| Formula | Space group | Method | Result |
|---|---|---|---|
| Mg2TaMoO6 | P21/m, #11 | HSE06 | computed direct gap E_g^dir 2.55 eV |
| NaSbP2S6 | P21, #4 | HSE06 | computed direct gap E_g^dir 3.10 eV; bandgap calculated with spin–orbit coupling (SOC) 2.91 eV; computed E_g^dir (with SOC) 3.00 eV |